First-principles data

Calculations on the gas-phase reaction Ru(acac)2 + H2O → Ru(OH)(acac) + Hacac (acac: acetylacetonato) with r2SCAN-D4//PBE0-D3(BJ) (remark: not checked against measurements; a ground state's spin is unsure; a structure keeps a stray imaginary mode) yield a reaction enthalpy at 298 K of 160.0 kJ/mol. Calculations on the gas-phase abstraction AlF3 + SiCl3 → AlF2 + SiCl3F with PBE0-D3(BJ)//ωB97X-D3(BJ) yield a reaction enthalpy at 298 K of 1.6 kJ/mol. With r2SCAN+rVV10//PBE0-D3(BJ), we obtain for the gas-phase reaction CH3CH2I → C2H5 + I a reaction enthalpy at 298 K of 214.0 kJ/mol. With ωB97M(2)//PBE0-D3(BJ), we obtain for the gas-phase reaction Te(NEtMe)2 + NH3 → Te(NH2)(NEtMe) + HNEtMe (remark: not checked against measurements) a reaction enthalpy at 298 K of 11.2 kJ/mol.